Simulation summary

1. CaC2-I (I4/mmm), (110) surface, 16.2 Å film: DFT-PBEsol electron affinity 3.80 eV
2. ordered Sn0.5Ge0.5O2 (Cmmm, No. 65), (010) facet, 13.1 Å film: DFT-PBEsol calculated smallest direct gap 1.036 eV
3. KYF4 (R-3m): DFT-PBE electron effective mass 0.56 electron masses
4. Ga2NP (P3m1, No. 156), (11-20) facet, 7.1 Å film: DFT-PBEsol calculated smallest direct gap 1.039 eV
5. Ga5PAs2Sb2 (Imm2), (100) surface, 6.3 Å film: DFT-PBE ionization energy 4.92 eV
6. ordered W0.5Mo0.5Si2 (P2_1/m, No. 11), (010) facet, 9.0 Å film: DFT-PBE work function 4.15 eV
7. WSTe (Cm, No. 8): PBE+D3(BJ) volume 21.5 Å³ per atom
8. rock-salt SrS (Fm-3m, No. 225), (110) facet, 16.9 Å film: DFT-PBE calculated smallest direct gap 2.200 eV; vs experiment: bulk SrS (NaCl structure, Fm-3m): smallest direct gap 4.83 eV (2 K, at X)
9. In3As2Sb (P3m1), (11-20) surface, 8.8 Å film: DFT-PBE electron affinity 3.77 eV
10. rock-salt NbC, C-site O, 1 in 16: MACE-MPA-0 (machine-learned potential) substitution energy -2.49 eV
11. Pt2Ni (P-3m1, No. 164), (0001) facet, 19.4 Å film: DFT (LDA) magnetic moment 0.43 μB per atom
12. VCrPt4 (C2/m, No. 12): MACE-MPA-0 (machine-learned potential) (remark: not the ground state) lowest optical phonon at the zone centre (negative if imaginary) 70.87 cm⁻¹